H-terminated Ge(100)-(2×1) (one H per dimer atom), etch step (*Ge)2(*GeH)GeH + F2(g) → (*Ge)2(*GeH)GeF + HF(g) (F2 replacing H), 1.28 nm² cell | r²SCAN+rVV10 | zero-point energy correction to the reaction energy from separated reactants to separated products 0.05 eV
Si0.5Ge0.5(100)-2×1 with one H saturating the dangling bond of each dimer atom, etch step (*Si)Ge(OH)3 + H2O(g) + H2O(g) → *SiH + Ge(OH)4(g) + H2O(g) (H2O breaking the last Ge-Si back bond, with a second H2O as the proton's relay; once the site has reacted with 2 H2O), at the Ge that starts bonded to O at 1.78, O at 1.79, O at 1.80 and Si at 2.40 Å, whose 2.40 Å bond breaks, 1.22 nm² cell | r²SCAN+rVV10 (remark: may include the relief of strain in an etched pit; one random arrangement of the alloy) | zero-point energy correction to the reaction energy from separated reactants to separated products -0.02 eV
rutile SnO2(110), hydroxylated with 4.7 terminal OH/nm² and 4.7 bridging OH/nm², reaction O-H* + SnMe(NMe2)3 → O-Sn(NMe2)3* + CH4 (first ligand exchange), 1.29 nm² cell | r²SCAN+rVV10 (remark: other bonds change too; sensitive to the slab's thickness) | zero-point energy correction to the reaction energy from the separated reactants to the separated products -0.03 eV
defective α-AlF3(01-12) surface with one AlF3 added as an ad-unit, ligand transfer F* + B(CH3)3 → CH3* + BF(CH3)2, which hands CH3 to the added Al atom (originally bonded to 5 F), 1.92 nm² cell | r²SCAN+rVV10 (remark: the product has a lower form) | zero-point energy correction to the reaction energy, from separated reactants to separated products -0.02 eV
bare SrO-terminated tetragonal SrTiO3(001), etch step PF3(g) → F (on 3 Sr and 1 Ti) + PF2 (on 1 O and 2 Sr), with the surface's Ti-O, Sr-O and Sr-O parted (PF3 breaking its P-F bond), 1.21 nm² cell | r²SCAN+rVV10 | zero-point vibrational energy correction to the reaction energy, separated reactants to product 0.02 eV
glassy ZrO2, reaction Zr-O + HBr → Zr-Br + H-O of one molecule with one Zr-O bond, at one 2.01 Å bond picked for a low product, with the attacked Zr bonded to 7 O, and the leaving O to 2 Zr at an angle of 146° to the bond | r²SCAN+rVV10 (remark: a learned potential made the glass; other bonds change too; the molecule falls apart with no barrier; the attacked bond doesn't fully break) | ZPE correction to the reaction energy (from the gas-phase molecule and pristine glass) 0.18 eV
glassy Nb2O5, reaction Nb-O + HBr → Nb-Br + H-O of one molecule with one Nb-O bond, at one 2.15 Å bond picked for a low product, with the attacked Nb bonded to 6 O, and the leaving O to 3 Nb at angles of 100° and 103° to the bond | r²SCAN+rVV10 (remark: a learned potential made the glass; other bonds change too; the molecule splits at another bond first; the attacked bond doesn't fully break) | ZPE correction to the reaction energy (from the gas-phase molecule and pristine glass) 0.17 eV
clean Ge(001)-(2×1) apart from the reaction site, reaction Br* + H* → HBr(g) (recombinative desorption) at neighbouring atoms of two dimers in one row (Ge-Br and Sn-H), 2.56 nm² cell | r²SCAN+rVV10 | ZPE(separated products) − ZPE(initial state) -0.04 eV
glassy InGaZnO4, reaction In-O + HCl → In-Cl + H-O of one molecule with one In-O bond, at one 2.09 Å bond picked for a low transition state and for a low product, with the attacked In bonded to 5 O, and the leaving O to 1 Zn and 2 In at angles of 93° and 132° to the bond | r²SCAN+rVV10 (remark: a learned potential made the glass; other bonds change too; the molecule falls apart with no barrier; includes a lasting rearrangement of the glass) | ZPE correction to the reaction energy (from the gas-phase molecule and pristine glass) 0.17 eV
glassy Hf2Si2O5N2, reaction Si-O + HBr → Si-Br + H-O of one molecule with one Si-O bond, at one 1.68 Å bond picked as typical, with the attacked Si bonded to 2 O and 2 N, and the leaving O to 1 Si and 2 Hf at angles of 92° and 127° to the bond | r²SCAN+rVV10 (remark: a learned potential made the glass; other bonds change too; the molecule falls apart with no barrier; the attacked bond doesn't fully break) | ZPE correction to the reaction energy (from the gas-phase molecule and pristine glass) 0.15 eV
amorphous Al2SiO5, reaction Al-O + H2 → Al-H + H-O of one molecule with one Al-O bond, at one 1.76 Å bond picked as typical, with the attacked Al bonded to 4 O, and the leaving O to 3 Al at angles of 114° and 128° to the bond | r²SCAN+rVV10 (remark: a learned potential made the glass; the attacked bond doesn't fully break) | ZPE correction to the reaction energy (from the gas-phase molecule and pristine glass) 0.25 eV
hydroxylated hexagonal La2O3(0001), with 10.0 OH per nm², etch step HBr(g) → Br (on 2 La) + H (on 1 OH) (HBr splitting its H-Br bond, starting over La and O), 1.20 nm² cell | r²SCAN+rVV10 (remark: the surface has many forms, and lower ones may exist; the surface is metastable, as it has a lower form) | change in zero-point energy from the separated reactants to the product 0.15 eV
a-SiO2 surface, OH coverage 4.1 nm⁻², reaction O-H* + O-GeH3* → (O)2GeH2* + H2 (later ligand exchange; following O-H* + Ge2H6 → O-GeH3* + GeH4; the grafted Ge is bonded to one O of the surface; GeH3 = germyl), 1.45 nm² cell | r²SCAN+rVV10 (remark: may be largely strain; one patch of a glass that a learned potential made) | ZPE(separated products) − ZPE(initial state) -0.20 eV
otherwise Cl-covered Si(001)-2×1, reaction InCl3(g) → InCl2* + Cl* (dissociative adsorption) at the two atoms of one dimer (bare Si and bare Si), 2.36 nm² cell | r²SCAN+rVV10 | zero-point vibrational energy (ZPVE) correction to the reaction energy of the product relative to the separated reactants 0.05 eV
adsorbate-free Rh(111), reaction AlMe2(OiPr) → AlMe(OiPr)* + Me* (dissociative adsorption), 0.99 nm² cell | r²SCAN+rVV10 (remark: r2SCAN+rVV10's magnetism here may be an artefact) | zero-point vibrational energy (ZPVE) correction to the reaction energy of the product relative to the separated reactants -0.02 eV